First-principles data

compound  case  method  remark  result
low-density amorphous InGaZnO4 (4.75 g/cm³)  Ga atom (bonded to 4 O; 3.65 Å from the defect) at an O vacancy (charge +2; the missing O was bonded to 1 In and 2 Ga; nearest metals In at 2.0 Å, Ga at 2.7 Å, Ga at 3.0 Å, Ga at 3.2 Å and Ga at 3.7 Å)  r²SCAN  such values missed their lab check; a learned potential made the glass; includes a lasting rearrangement of the glass  quadrupole interaction constant C_Q of the ⁷¹Ga nucleus -17.5 MHz; quadrupolar asymmetry 0.52
a rearranged form of bare β-Si3N4(0001), after replacing 4.0 N per nm² by 3 Cl each  1.50 nm² cell  r2SCAN+rVV10  a rebuilt layer, which a real surface needn't reach; from a provisional projection  ICOHP_avg,before of retained Si–N back bonds for surface Si that ends up bonded to 1 added Cl -8.17 eV; mean ICOHP of the intact Si–N back bonds after modification, for surface Si bonded to 1 added Cl -7.91 eV
MoO(OH)Br2* + H* -> MoOBr2* + H2O* on Mo (110)  -  RPBE//rev-vdW-DF2  only an estimate, as no saddle converged; further bonds break past the saddle  transition-state energy relative to the separately adsorbed reactants 1.17 eV
F-transfer step from adsorbed CF3 to the Ir(211) surface, CF3* → CF2* + F*  -  optB88-vdW//rev-vdW-DF2  the same calculation in rev-vdW-DF2 missed its lab check  forward activation barrier from the adsorbed reactant 0.05 eV